Calculated properties

When trigonal InGeAsO$_6$ in P-31c, #163 is calculated with r²SCAN+rVV10, the volume per atom is 10.4 Å3/atom.